Calculated properties

We ran HSEsol on CaInVF6 [P312] (-1.5% uniaxial strain along [0001]) and found that its V/N is 17.4 Å³/atom.
We ran GGA-PBEsol on HfTaW4C4 [P2/m] and found that its V/N is 11.9 Å³/atom.
When CsYTe₂ [R3m, rhombohedral] is calculated with vdW-DF-C09, the theoretical lowest direct band-gap energy E_dir is 1.749 eV.
We ran v2-sregTM on ordered Hf₀.₂Ti₀.₈S₀.₈Se₁.₂ [P3m1, trigonal] and found that its density of electronic states g(E) within roughly 0.4 eV on either side of the Fermi level is 0.318 states/eV per atom.
When Ba₂VS₂Se₂ [I4/mmm, tetragonal] is calculated with PBEsol+DMFT, the maximum dynamically screened moment of a d shell in the paramagnetic state is 0.877 Bohr magnetons, the largest instantaneous d-electron local moment is 1.945 Bohr magnetons and the mass enhancement m*/m is 1.734.
When BaCa₃ZnAg [Imm2, orthorhombic] is calculated with optB86b-vdW, the density of electronic states g(E) within roughly 0.4 eV on either side of the Fermi level is 0.900 states/eV per atom.
We ran M06-SX on Be2CuInS4 [I-42m] and found that its theoretical band-gap energy is 3.19 eV.
We ran PET-OMat-S (machine-learned potential) on NbV3Ni2 [Fmm2] (on the lattice of Ta3NbNi2) and found that its lowest zone-center optical phonon frequency (negative if imaginary) is 98.27 cm-1.
We ran LDA on SrAgO₂ [C2/m, monoclinic] (ε_[001] = -1.2%, uniaxial) and found that its V/N is 14.6 Å³/atom.
When NaAcSbH [P6̄m2, hexagonal] (ε_[0001] = -1%, uniaxial) is calculated with r²SCAN, the strain energy per atom is 0.631 meV/atom and the longitudinal stress in uniaxial tension (+) or compression (−) is -0.857 GPa.
We ran r²SCAN on CaGaH₅ [P2₁, monoclinic] ((001) in-plane biaxial strain of +3%) (remark: doubtful) and found that its mean distance to the closest neighbouring atom is 1.809 angstrom and its shortest bond length from H to its first coordination sphere is 1.562 angstrom.
When LiCd₂AlSe₄ [I4̄2m, tetragonal] is calculated with MN15, the V/N is 25.7 Å³/atom.